Within rev-vdW-DF2, the band of the antisymmetric Mo-Cl stretch of Cl bonded to Mo (the higher in wavenumber of 2 such; one mode per cell) at the reacting site after the step O-MoCl4* + SiH4 → O-MoHCl3* + SiH3Cl (earlier: MoCl5 binds at O-H and loses Cl as HCl) on Q³ α-cristobalite SiO2(101) surface (4.9 SiOH nm⁻²) (A_cell = 1.6 nm²) (remark: not checked against measurements; the product may have lower forms; less sure, as it couples to atoms that were held) is found to have an I_IR per cell (E ⊥ surface) of 0.0 km/mol. The band of the antisymmetric N-H stretch of NH2 bonded to Si (one mode per cell) at the reacting site after the step N-H* + HfI4 → N-HfI3* + HI on β-Si3N4(0001) (NH2: 6.0 nm⁻², NH: 6.0 nm⁻²) (A_cell = 1.5 nm²) was studied in PBEsol (remark: not checked against measurements; the product may have lower forms; rough, from few k-points), where its infrared band strength per cell, summed over the two in-plane axes equals 54 km/mol.